| Crystal | Symmetry | Method | Lattice parameter a [Å] | c [Å] | Crystal density [g/cm3] | Average nearest-neighbor distance ⟨dNN⟩ [Å] | Shortest O–X distance (X in the first shell) [Å] | Longest O–neighbour distance in the first coordination sphere [Å] |
|---|---|---|---|---|---|---|---|---|
| La3FeAl2O9 | P4/mmm | PBEsol | 3.775 | 11.40 | 6.855 | 2.043 | 1.880 | 1.929 |